Simulation summary

* La4SiPBr2 [P2/m]: r²SCAN+rVV10 La 5d PDOS per atom integrated over occupied states 2.1, mean energy of the filled lanthanum 5d states measured from the Fermi level -2.42 eV, La 4f PDOS per atom integrated over occupied states 0.2, mean energy of the filled lanthanum 4f states measured from the Fermi level -2.10 eV, Si 3p PDOS per atom integrated over occupied states 2.9, mean energy of the filled silicon 3p states measured from the Fermi level -1.63 eV
* triclinic ThP<sub>4</sub>O<sub>12</sub> [No. 2]: r2SCAN O 2p PDOS per atom integrated over occupied states 4.9, band center ε_2p − E<sub>VBM</sub> of occupied O states -2.76 eV
* NiPt5 [C2/m]: r2SCAN Ni 3d PDOS per atom integrated over occupied states 8.6, mean energy of the filled nickel 3d states measured from the Fermi level -2.54 eV, Pt 5d PDOS per atom integrated over occupied states 9.0, mean energy of the filled platinum 5d states measured from the Fermi level -3.49 eV
* tetragonal Pt<sub>3</sub>PdLa<sub>2</sub>Sb<sub>4</sub> [No. 115]: r2SCAN Pt 5d PDOS per atom integrated over occupied states 9.1, mean energy of the filled platinum 5d states measured from the Fermi level -3.89 eV, Sb 5s PDOS per atom integrated over occupied states 1.6, mean energy of the filled antimony 5s states measured from the Fermi level -10.10 eV, Sb 5p PDOS per atom integrated over occupied states 3.4, mean energy of the filled antimony 5p states measured from the Fermi level -4.03 eV